BaAgNiAl5 intermetallic (C2/m, no. 12), [010] axis strained uniaxially by +1.5% by r²SCAN -> DOS within ~0.4 eV of E_F 0.299 states/eV per atom, strain energy E_s 1.431 meV per atom, tension-positive uniaxial stress 1.591 GPa
NbNi2Al8 intermetallic (Immm, no. 71) by DFT-LDA (remark: doubtful: the average over energy may be far from the value at the Fermi level itself, and can even change the other way) -> DOS within ~0.4 eV of E_F 0.320 states/eV per atom
Ca4ZnCu5Al2 intermetallic (Amm2, no. 38) by HISS -> DOS within ~0.4 eV of E_F 0.343 states/eV per atom
Sc5MnPd4 intermetallic (P4/mmm, no. 123), AFM, alternating (001) planes by r²SCAN -> DOS within ~0.4 eV of E_F 0.764 states/eV per atom
RhSn2 intermetallic (Pnma, no. 62), shear strain of +5.4% between the [001] and [100] directions by vdW-DF2 -> DOS within ~0.4 eV of E_F 0.484 states/eV per atom
CuF6Sb (P3m1, no. 156) by r2SCAN+D3(BJ) -> DOS within ~0.4 eV of E_F 0.162 states/eV per atom, spin polarization near the Fermi level -90.64 %, maximum site-projected spin moment 0.713 μB
mu-Co6Nb7, [1-100] axis strained uniaxially by +1% by GGA-PBEsol -> DOS within ~0.4 eV of E_F 1.072 states/eV per atom, strain energy E_s 1.113 meV per atom, tension-positive uniaxial stress 3.057 GPa
Fe6Cu3PdNi2 (P4/mmm) by SCAN+rVV10 -> DOS within ~0.4 eV of E_F 0.606 states/eV per atom, spin polarization near the Fermi level -55.22 %, maximum site-projected spin moment 2.944 μB
Y6Au4AlGa intermetallic (Cmmm, no. 65) by GGA-PBEsol -> DOS within ~0.4 eV of E_F 0.643 states/eV per atom, energy relative to the I4/mmm ordering -2.101 meV per atom
tantalum cobalt nickel silicide Ta4CoNi3Si4 (Pmm2, no. 25) by HISS -> DOS within ~0.4 eV of E_F 0.290 states/eV per atom
Ti3V3MoCo intermetallic (R-3, no. 148) by r2SCAN+rVV10 -> DOS within ~0.4 eV of E_F 1.082 states/eV per atom
Sn4SSe6Te (P3m1), +4.5% uniaxial strain along [11-20] by r2SCAN+D3(BJ) -> DOS within ~0.4 eV of E_F 0.124 states/eV per atom, strain energy E_s 12.27 meV per atom, tension-positive uniaxial stress 3.282 GPa